DFT (PBEsol) predicts that the (100) surface plane of NiLaAs2 in No. 129 (5.9 Å slab) has a calculated energy band gap of 0.00 eV.

DFT (PBEsol) gives gallium incorporated on the boron sublattice (Ga_B) in Mn2YB2 in No. 139 (1 out of 10) a substitutional energy of 1.08 eV.

DFT (PBEsol) predicts that a neutral tin-on-rhodium antisite defect (Sn_Rh) in Sn2IrRhBa in No. 129 (30-atom cell, chemical potentials of the pure elements) has an E_f of 0.82 eV.

r²SCAN+D4+SOC gives the (10-11) surface plane of CdO in No. 194 (8.2 Å slab) a CBM depth below vacuum of 5.32 eV.

hybrid DFT (HSE06) gives ZnNb4Ti4 in No. 139 a calculated energy band gap of 0.00 eV.

N12 predicts that a sheet of Sn2CaS5 in No. 59 (thickness of 2 layers) has an effective mass of electrons of 0.32 m_e.

hybrid DFT (HSE06) predicts that the (11-20) surface plane of Cd5SSeTe3 in No. 160 (8.9 Å slab) has a CBM depth below vacuum of 3.82 eV.

r²SCAN+rVV10 gives phosphorus incorporated on the oxygen sublattice (P_O) (next to 3 Ca and 3 Mg) in MgCa2O3 in No. 164 (1 out of 12) a substitutional energy of 7.72 eV.

DFT (r2SCAN) gives the (010) surface plane of Ga3NPAs in No. 44 (3.7 Å slab) a surface energy per unit area of 0.57 J m-2.

SevenNet-0 (machine-learned potential) gives the (11-20) surface plane of AlCu2Ca in No. 160 (10.4 Å slab) a surface energy per unit area of 0.89 J m-2.

PBEsol+DMFT predicts that nickel incorporated on the zinc sublattice (Ni_Zn) in zinc-blende ZnO (1 out of 27) has a largest local d moment surviving at long times in the paramagnet of 1.897 Bohr magnetons and a highest instantaneous on-site magnetic moment of the d electrons of 1.927 Bohr magnetons.

SG4 predicts that the (001) surface of ZrRh8Sb2 in Immm (6.1 Å film) has a work function φ of 4.66 eV.

DFT (r2SCAN) predicts that the (110) surface of Y3NbRu4 in P4/mmm (4.6 Å film) has a surface energy per unit area of 1.49 J m-2.

PET-OMat-S (machine-learned potential) predicts that tantalum incorporated on the yttrium sublattice (Ta_Y) (16-fold site) in Zn2Cu7Y3 in No. 12 (1 out of 9) has a substitutional energy of 1.67 eV.

rev-vdW-DF2 predicts that potassium incorporated on the barium sublattice (K_Ba) (site 2 of 2) in Zr2ScBa3O9 in No. 164 (1 out of 6) has a density of states N(E) averaged over approximately E_F ± 0.4 eV of 0.660 states/eV per atom.

PET-OMAD-S (machine-learned potential) predicts that Al3In2P3Sb2 in No. 160 has a lowest zone-centre optic mode frequency (negative when imaginary) of 31.78 cm⁻¹.

DFT (PBEsol) predicts that In4GaAlSb6 in C2 has a density of states N(E) averaged over approximately E_F ± 0.4 eV of 0.410 states/eV per atom.

SevenNet-l3i5+D3(BJ) (machine-learned potential) gives Al7As5Sb2 in Imm2 a formation energy of -0.31 eV per atom.

mBJ predicts that NbRbO3 in No. 160 has an effective mass of electrons of 1.71 m_e.

DFT (r2SCAN) gives the (10-11) surface plane of Sn6V6La in No. 191 (12.7 Å slab) a surface energy per unit area of 1.40 J m-2.

HISS+SOC predicts that a (100) film of ZnHgS2 (about 10 Å thick, orientation given in the ordered crystal's axes, with tellurium in place of the outermost sulfur) has a CBM depth below vacuum of 3.68 eV.

AM05 predicts that SrSnSeS in Cm has an effective mass of electrons of 0.26 m_e.

PET-OMat-S (machine-learned potential) gives ZnCa in No. 166 an atomic volume of 29.9 Å3/atom.

r²SCAN+SOC gives the (001) surface plane of Pt2Ta in No. 139 (8.4 Å slab) a surface energy per unit area of 2.49 J m-2.